Calculated properties

Formula	System	Functional	Remark	Ga-69 isotropic HFCC [MHz]	⁶⁹Ga hyperfine tensor principal component with the smallest absolute value [MHz]	Intermediate-magnitude ⁶⁹Ga A-tensor principal component [MHz]	Largest-magnitude principal value of the ⁶⁹Ga hyperfine tensor [MHz]
amorphous In-Ga-Zn oxide (In:Ga:Zn = 1:4:1)	Ga atom (neighbours O at 1.86, 1.86, 1.88 and 1.90 Å; nearest metal Ga at 2.90 Å; 3.8 Å from the defect) at an O vacancy (charge +1; the missing O was bonded to 2 Ga and 1 Zn; nearest metals Ga at 1.7 Å, Zn at 1.7 Å, Ga at 2.9 Å, Ga at 3.1 Å and Ga at 3.3 Å)	HSE06 on r2SCAN geometries	not checked against measurements; a learned potential made the glass; this method's Ga and In couplings were 30 to 70% too small in two measured radicals; the isotropic part lacks core polarization; this form is never the stable one in HSE06	49.1	46.2	47.8	53.5
amorphous Ga-Zn-O with Ga:Zn = 5:1	Ga atom (neighbours O at 1.86, 1.87, 1.92 and 1.93 Å; H at 1.74 Å; nearest metal Ga at 2.89 Å; 1.74 Å from the defect) at an O vacancy holding one H (charge 0; as H on metal; the missing O was bonded to 2 Ga and 2 Zn; nearest metals Zn at 1.8 Å, Ga at 1.9 Å, Ga at 2.0 Å, Zn at 2.2 Å and Ga at 3.3 Å)	HSE06 on r2SCAN geometries	not checked against measurements; a learned potential made the glass; it may ionize in a larger cell; this method's Ga and In couplings were 30 to 70% too small in two measured radicals; the isotropic part lacks core polarization; this form is never the stable one in HSE06	218	206	208	241
amorphous Ga2O3	Ga atom (neighbours O at 1.85, 1.89 and 1.95 Å; H at 1.67 Å; nearest metal Ga at 2.95 Å; 1.52 Å from the defect) at an O vacancy holding one H (charge 0; as H on metal; the missing O was bonded to 3 Ga; nearest metals Ga at 1.5 Å, Ga at 1.7 Å, Ga at 2.7 Å, Ga at 2.8 Å and Ga at 3.4 Å)	LAK on r2SCAN geometries	not checked against measurements; a learned potential made the glass; the isotropic part lacks core polarization; this form is never the stable one in HSE06	-1.1	-24.1	-30.8	51.6